Simulation summary

When tetragonal Cu4PdY5 (space group No. 123) is calculated with PBEsol, the density of states within about 0.2 eV of the Fermi level is 0.639 states/eV per atom. When tetragonal La4PSeS2 (space group No. 119) is calculated with SevenNet-l3i5 (machine-learned potential), the formation energy is -2.02 eV/atom. When tetragonal Ra2TeF2 (space group No. 139) is calculated with r2SCAN (remark: doubtful), the hole mass (harmonic mean over directions) is 0.699 m_e. When a neutral Al vacancy (next to 6 Al, 3 W and 3 Zr) in Zr3W3Al2C4 (space group P3m1) (48-atom cell) is calculated with r2SCAN+rVV10, the density of states within about 0.4 eV of the Fermi level is 0.471 states/eV per atom. When a neutral Al vacancy (site 2 of 2) in Sr3Al2Hf3O12 (space group R3) (40-atom cell) is calculated with HISS, the calculated widest gap near the Fermi level is 3.844 eV, the calculated gap between filled and empty levels is 0.000 eV, the net spin moment of the cell is 3 μB and the largest spin moment on one atom is 0.641 μB. When hexagonal Sn4Rh6La (space group No. 187) is calculated with SCAN, the density of states within about 0.4 eV of the Fermi level is 0.458 states/eV per atom. When rhombohedral WMoBa3O9 (space group No. 161) is calculated with GAM (remark: doubtful: it includes the strain energy of another functional's geometry), the energy of mixing from Ba3W2O9 and Ba3Mo2O9 in the R-3c structure is -1.381 meV/atom. When a neutral vacancy on the Zn sublattice (next to 4 S) in monoclinic ordered Mg0.4Zn0.6S0.8Se0.2 (space group No. 8) (30-atom cell, from the pure elements) is calculated with optB88-vdW (remark: doubtful: it includes the strain energy of another functional's geometry), the formation energy is 4.30 eV. When a neutral Co-on-Fe antisite (next to 8 Co) in Fe3Co2 (space group I4/mmm) (25-atom cell) is calculated with PBEsol, the density of states within about 0.4 eV of the Fermi level is 0.821 states/eV per atom, the spin polarisation near the Fermi level is -50.89 %, the net spin moment of the cell is 55.51 μB and the largest spin moment on one atom is 2.706 μB. When the (110) surface of Ba5Mg (space group P4/mmm) (9.2 Å film) is calculated with HISS (remark: doubtful: it includes the strain energy of another functional's geometry), the surface energy is 0.31 J/m2. When cubic ZnCuPtTa (space group No. 216) is calculated with LDA, the density of states within about 0.2 eV of the Fermi level is 0.334 states/eV per atom and the mean Fermi velocity is 2.851 10⁵ m/s. When MgAl10O16 (space group R3m) is calculated with evGW@r2SCAN, the calculated widest gap near the Fermi level is 8.279 eV and the calculated gap between filled and empty levels is 8.279 eV. When the (10-10) surface of Rh2Co (space group P-3m1) (6.8 Å film) is calculated with HSE06 (remark: doubtful: it includes the strain energy of another functional's geometry), the surface energy is 1.98 J/m2. We ran DD-r2SCANH on a neutral vacancy on the In sublattice (site 2 of 4) in monoclinic Ga3In4BP8 (space group No. 3) (32-atom cell) and found that its calculated widest gap near the Fermi level is 0.365 eV, its calculated gap between filled and empty levels is 0.000 eV and its largest spin moment on one atom is 0.211 μB. When a (100)-oriented tetragonal ScMg4Se5 surface (space group No. 139) (7.7 Å film) is calculated with r2SCAN+SOC, the density of states within about 0.2 eV of the Fermi level is 0.415 states/eV per atom. When a W dopant on a vanadium site in tetragonal VInCd2As4 (space group No. 82) (1 in 4) is calculated with PBEsol, the lattice constant a is 5.997 Å, the lattice constant c is 11.56 Å, the mean distance from the doped site to its 4 nearest neighbours is 2.386 Å and the change in volume per atom is 0.717 %. We ran r2SCAN on rhombohedral GaZnAg2Sc4 (space group No. 166) and found that its formation energy is -0.43 eV/atom. We ran PBEsol+DMFT on a Sn dopant on a Ti site in tetragonal Ti2Ba3O6 (space group No. 139) (1 in 6) and found that its largest lasting moment of a d shell in the paramagnet is 0.562 μB and its largest instantaneous moment of a d shell is 1.382 μB. We ran HSE06 on a Mo dopant on a Cr site in cubic CrFrN2 (space group No. 227) (1 in 8) (remark: doubtful: it includes the strain energy of another functional's geometry) and found that its substitution energy is -1.30 eV. When the (100) surface of Cd5OS4 (space group I-4m2) (4.1 Å film) is calculated with PBEsol (remark: doubtful: the cells may differ in a second way, such as a distortion that only some of them made, so their differences needn't come from the stated change), the calculated smallest direct gap is 1.506 eV. When La3UAs4 (space group Pm-3m) is calculated with r2SCAN+SOC, the density of states within about 0.4 eV of the Fermi level is 0.797 states/eV per atom. When a two-dimensional (2D) nanosheet of TaZr3Se8 is calculated with HSE12s, the density of states within about 0.4 eV of the Fermi level is 0.284 states/eV per atom. We ran r2SCAN on Pb substituting for Al (site 3 of 4) in Al4Hf2ZrC6 (space group R3m) (1 in 16) and found that its lattice constant a is 3.332 Å, its lattice constant c is 49.42 Å, its mean distance from the doped site to its 4 nearest neighbours is 2.240 Å and its change in volume per atom is 1.571 %. We ran PBEsol on a (001)-oriented orthorhombic VCa3N3 surface (space group No. 63) (12.5 Å film) and found that its ionization potential is 2.94 eV.